Computed values

| compound | system | functional | remark | result |
|---|---|---|---|---|
| acetylacetone (enol) adsorbed on AlN(10-10), with one F on each top Al and one H on each top N | associative (non-dissociative) adsorption at 1.08 nm⁻² | rev-vdW-DF2//r2SCAN+rVV10 | not checked against measurements | energy of adsorption, negative when adsorption is favorable -0.69 eV |
| incoming I atom adsorbed on Ru(0001) with 11.8 F per nm² already on the surface | cell cross-section 1.02 nm^2 | rev-vdW-DF2 | this method missed its lab check on clean surfaces | E$_{ad}$ (negative = bound) -2.49 eV; E$_{ads}$ − E$_{ads}$(clean surface), positive if weaker 1.21 eV |